We ran LDA on substitutional In on the Mo site in MoP$_{2}$ (Cmc2$_{1}$) (x_In = 8.33%) and found that its N(E) within ~0.4 eV of E$_{F}$ is 0.247 states/eV per atom.